1. Bi2LiPPt4 [P4/mmm]: MACE-MPA-0 (machine-learned potential) E_f -0.24 eV/atom
2. Zr3HfO8 [R-3m]: DFT (PBE) (remark: doubtful: it includes the strain energy of another functional's geometry) E_f -3.42 eV/atom
3. Ba2O6TiZr [I4/mmm]: r2SCAN meta-GGA E_f -3.56 eV/atom
4. ScInN2 [R-3m]: r2SCAN meta-GGA E_f -1.03 eV/atom
5. ordered Ge1.5Si1.5N4 [Pm]: DFT (PBEsol) (remark: doubtful) E_f -0.64 eV/atom
6. AlGaNP [R3m]: DFT (PBE) E_f -0.23 eV/atom
7. GaTaSe4 [Cmmm]: vdW-DF (remark: doubtful: it includes the strain energy of another functional's geometry) E_f -0.44 eV/atom
8. HLiS [Pmc2_1]: r2SCAN meta-GGA E_f -0.89 eV/atom; vs observed: HLiS (phase not stated): formation enthalpy -254.4 kJ/mol
9. TlGaSeTe [P42/mcm]: DFT (PBEsol) E_f -0.42 eV/atom
10. filled skutterudite LaOs4P12 [Im-3]: DFT (PBE) E_f -0.64 eV/atom
11. MoN2Ta [P3m1]: r2SCAN meta-GGA E_f -0.85 eV/atom
12. AlIn5Sb6 [Cm]: DFT (PBE) E_f -0.14 eV/atom
13. FeO3Y [Pm-3m]: DFT (PBE) E_f -2.19 eV/atom
14. Bi4NiPd2Sr2 [I4/mmm]: DFT (PBE) E_f -0.52 eV/atom
15. Al2BaO6Ti [R32]: SevenNet-l3i5 (machine-learned potential) E_f -2.66 eV/atom
16. Co2Ni9Pt [P4/mmm]: MACE-MPA-0 (machine-learned potential) E_f -0.02 eV/atom
17. BiMnMoO6 [C2]: PBE+U E_f -1.88 eV/atom
18. Al2Co [Fddd]: DFT (PBEsol) E_f -0.44 eV/atom
19. ordered Zr0.75Ti0.25O2 [Amm2]: DFT (PBEsol) E_f -3.36 eV/atom
20. Ca3O7Ru2 [I4/mmm]: DFT (PBE) E_f -1.92 eV/atom
21. C2Ge3Si3Sn2 [Imm2]: DFT (PBE) E_f 0.43 eV/atom
22. Al3B2GaN6 [P1]: DFT (PBE) (remark: doubtful: it includes the strain energy of another functional's geometry) E_f -1.06 eV/atom
23. CsCl-type LaTe: r²SCAN+D3(BJ) (remark: doubtful: it includes the strain energy of another functional's geometry) E_f -1.71 eV/atom; vs observed: LaTe (Fm-3m): formation enthalpy -279.2 kJ/mol (298 K, Knudsen effusion mass spectrometry)
24. Fe3Co2Pt [P4/mmm]: DFT (PBEsol) E_f -0.04 eV/atom
25. GaSi [I-4m2]: DFT (PBEsol) E_f 0.20 eV/atom
26. Br3I3K2W [R3m]: PET-OMat-S (machine-learned potential) E_f -0.98 eV/atom
27. Cd8SSeTe6 [Pmm2]: PBE+D4 (remark: doubtful: it includes the strain energy of another functional's geometry) E_f -0.41 eV/atom
28. Cu3Co2Ni [P4/mmm]: WC (remark: doubtful: it includes the strain energy of another functional's geometry) E_f 0.16 eV/atom
29. Ga3Al2Sb4As [R3m]: PET-OMAD-S (machine-learned potential) E_f -0.14 eV/atom
30. Ba2Cs [P6_3/mmc]: DFT (PBE) (remark: doubtful: it includes the strain energy of another functional's geometry) E_f 0.21 eV/atom
31. CdO2Sn [P4/nmm]: r2SCAN meta-GGA (remark: doubtful: it includes the strain energy of another functional's geometry) E_f -1.15 eV/atom
32. NbMoN2 [P-3m1]: SevenNet-l3i5 (machine-learned potential) E_f -0.51 eV/atom